Simulation summary

Compound  Space group  Theory  Remark  Onset of direct absorption at 1 per μm [eV]  Calculated onset above band gap [eV]  Onset of direct absorption at 10 per μm [eV]  Direct absorption at 589 nm [per μm]  Efficiency of an ideal solar cell 0.5 μm thick by direct absorption [%]
NaSrMg2F7  Imma  r²SCAN shifted to the HSE06 gap  -  9.03  0.24  9.82  0.00  0.0
CsKSnF6  P312  r²SCAN shifted to the HSE06 gap  -  8.28  0.45  8.62  0.00  0.0
Sm2NiMnO6  P21/c  r²SCAN+U shifted to the HSE06 gap  4f levels left out  3.34  0.40  3.40  0.00  1.7
C8H3B2Br4MnO3  P-1  r²SCAN+rVV10 shifted to the HSE06 gap  -  3.93  0.04  3.98  0.00  0.1
Gd5As2O10Br  C2/m  r²SCAN shifted to the HSE06 gap  -  4.34  0.04  4.52  0.00  0.0
monoclinic thulium niobate  -  r²SCAN shifted to the HSE06 gap  4f levels left out  5.44  0.21  5.67  0.00  0.0
Cs2RbCo(CN)6  P21/c  r²SCAN shifted to the HSE06 gap  -  6.98  0.06  7.79  0.00  0.0
C6H18B3Cl6N3Si3  R3c  r²SCAN+rVV10 shifted to the HSE06 gap  -  6.76  0.04  6.81  0.00  0.0
TlTaO4  P2/c  r²SCAN shifted to the HSE06 gap  -  3.90  0.23  4.29  0.00  0.1
K3GeF7  P4/mbm  r²SCAN shifted to the HSE06 gap  -  7.33  0.12  9.80  0.00  0.0
K3Sc3TcO8  R-3m  r²SCAN shifted to the HSE06 gap  -  3.68  0.32  3.89  0.00  0.6
C10H10F6N2O4  P21/c  r²SCAN+rVV10 shifted to the HSE06 gap  -  5.75  0.02  5.79  0.00  0.0
Cs2AgCrCl6  P-3m1  r²SCAN+U+rVV10 shifted to the HSE06 gap  -  3.18  0.07  4.50  0.00  1.9
Ca3Cu2O4Br2  I4/mmm  r²SCAN+rVV10 shifted to the HSE06 gap  -  3.56  0.84  3.56  0.00  0.8
CdHf2TeO8  Cmmm  r²SCAN shifted to the HSE06 gap  -  4.72  0.93  5.05  0.00  0.0
TlBaSCl  R3m  r²SCAN+rVV10 shifted to the HSE06 gap  -  3.69  0.24  4.00  0.00  0.8
NaGaMo2O8  C2/c  r²SCAN shifted to the HSE06 gap  -  5.38  0.20  5.61  0.00  0.0
painite (CaAl9ZrO15(BO3))  -  r²SCAN shifted to the HSE06 gap  -  6.75  0.07  7.29  0.00  0.0
C7H5ClN4  P-1  r²SCAN+rVV10 shifted to the HSE06 gap  -  4.12  0.17  4.17  0.00  0.0
FrGa(SeO4)2  C2/m  r²SCAN shifted to the HSE06 gap  -  5.52  0.51  6.35  0.00  0.0
LaTaO4 (lanthanum tantalate)  I41/a  r²SCAN shifted to the HSE06 gap  -  6.53  0.15  6.63  0.00  0.0
NiNb2Te2O10  P-1  r²SCAN+U shifted to the HSE06 gap  -  4.40  0.35  4.53  0.00  0.0
C8H7BrO2  P21  r²SCAN+rVV10 shifted to the HSE06 gap  -  4.05  0.29  4.06  0.00  0.0
ZnMnF6  R-3  r²SCAN+U shifted to the HSE06 gap  -  4.94  0.12  5.09  0.00  0.0